{"compound": "HgGa2SnAs4", "space_group": "I-4, no. 82", "system": "start: HSE06", "method": "G0W0@HSE06 with spin-orbit coupling", "G0W0 class margin [eV]": 0.15, "E_inv (G0W0, negative for inverted bands) [eV]": 0.15}